{"compound": "the gas-phase reaction BMe2(NHtBu) → BMe2(NH2) + Me2C=CH2", "method": "ωB97M-V//PBE0-D3(BJ)", "remark": "not checked against measurements", "Gibbs free energy change of the reaction at 298 K and 1 bar [kJ mol⁻¹]": 3}